DFT results

Compound; Symmetry; Case; Theory; Remark; Result
B11 TiAu; P4/nmm; -; DFT (r2SCAN); doubtful; average electron speed at the Fermi level 4.443 10⁵ m/s
La3Sc; Imm2; +2.4% uniaxial strain along [010], other dimensions held; DFT (LDA); -; average electron speed at the Fermi level 1.819 10⁵ m/s
ZrS2; Fm-3m; -; vdW-DF-cx; -; average electron speed at the Fermi level 3.263 10⁵ m/s
BePbSTe; R3m; -; DFT (LDA); -; average electron speed at the Fermi level 11.27 10⁵ m/s
WC-type VN; P-6m2; -; DFT (PBE); -; average electron speed at the Fermi level 2.507 10⁵ m/s
Ti2SiGe; P-6m2; -0.8% biaxial strain in the (0001) plane; DFT (LDA); -; "average electron speed at the Fermi level 2.936 10⁵ m/s; mean in-plane stress (negative in compression) -0.778 GPa"
Ru2PtNi; P3m1; -0.5% biaxial strain in the (0001) plane; optB88-vdW; -; "average electron speed at the Fermi level 3.092 10⁵ m/s; energy relative to the unstrained structure 1.048 meV atom⁻¹; mean in-plane stress (negative in compression) -2.442 GPa"
AgCuSnBi; P3m1; -; rSCAN; doubtful; average electron speed at the Fermi level 8.945 10⁵ m/s
Co2AgCu; P-6m2; on the lattice of Co2AgAl; DFT (PBE); -; "average electron speed at the Fermi level 2.877 10⁵ m/s; DOS spin polarization near EF -71.29 %; highest spin magnetic moment among all atomic sites 1.725 μB; directionally averaged bare plasma frequency 6.158 eV; ħω_p,ab 6.420 eV; c-axis Drude plasma frequency 5.599 eV"
MnAg3; Pmm2; -; DFT (r2SCAN); doubtful; average electron speed at the Fermi level 6.434 10⁵ m/s
beta-MgPd3; Pm-3m; -; DFT (LDA); doubtful; average electron speed at the Fermi level 3.450 10⁵ m/s
LaIn3; Pm-3m; -; WC; doubtful; average electron speed at the Fermi level 5.823 10⁵ m/s